Simulation summary

At the r2SCAN+rVV10 level, the ligand transfer F* + Ga(CH3)3 → CH3* + GaF(CH3)2, which hands CH3 to a top Sn atom (originally bonded to 6 F) on SnF4(001) facet (1.65 nm² cell) shows a C-Sn separation at the saddle point (bond formed in the reaction) of 2.99 Å, a Ga-F separation at the saddle point (bond formed in the reaction) of 2.19 Å, an interatomic Ga-C distance in the activated complex (bond cleaved by the reaction) of 2.04 Å, an interatomic F-Sn distance in the activated complex (bond cleaved by the reaction) of 1.93 Å and a lower bound on the magnitude of the transition-state imaginary frequency of 117 cm-1.